compound, symmetry, system, method, remark, result
Cs2TaSCl5, I4mm, -, rev-vdW-DF2, -, theoretical minimum direct energy gap 2.232 eV
chalcopyrite copper aluminum disulfide, -, ε_biax = -1.5% in the (110) plane, PBEsol, -, lowest zone-center optical phonon frequency (negative if imaginary) 77.22 1/cm
ordered Mg0.75Hg0.25S0.5Se0.5, R3m, -, HSEsol, -, theoretical minimum direct energy gap 2.023 eV
HgZn2S3, Imm2, -, r2SCAN, -, theoretical density 5.513 g/cc; mean nearest-neighbor separation 2.367 Å; lattice constant a 3.902 Å; lattice parameter b 11.79 Å; length of lattice vector c 5.601 Å; mean S-site bond distance (CN = 4) 2.412 Å
ordered CuIn0.5Al0.5S2, I-42m, "uniaxial [001] strain of -4.5%, laterally clamped", HSE06, -, theoretical bandgap energy 1.88 eV
GaAlO2, R-3m, -1.2% uniaxial strain along [1-100], HSE06, without LO-TO splitting, highest optical phonon frequency at Γ 735 1/cm
Sr2LuWO6, C2/m, -, r2SCAN, without LO-TO splitting, highest optical phonon frequency at Γ 811 1/cm
purple plague (AuAl2), -, ε_biax = +2.4% in the (001) plane, HSE06, -, "near-Fermi-level density of states (DOS, window half-width ≈ 0.2 eV) 0.266 states/eV per atom; mean carrier speed at the Fermi energy 12.06 10⁵ m/s; E(ε) − E(0) 6.746 meV atom⁻¹; average of the two in-plane principal stresses (tension taken as positive) 3.001 GPa"
anticotunnite lithium oxide, -, -, PET-OMat-S (machine-learned potential), -, relative energy E_rel (reference: Fm-3m structure) 90.19 meV atom⁻¹
Au3PS4, Pmn2_1, -, HSEsol, -, theoretical bandgap energy 2.03 eV
SrTaN2, R-3m, -, PET-MAD-S 1.6 (machine-learned potential), -, heat of formation -1.24 eV atom⁻¹
WRu5N3, P3m1, -, optB88-vdW, -, "near-Fermi-level density of states (DOS, window half-width ≈ 0.2 eV) 1.048 states/eV per atom"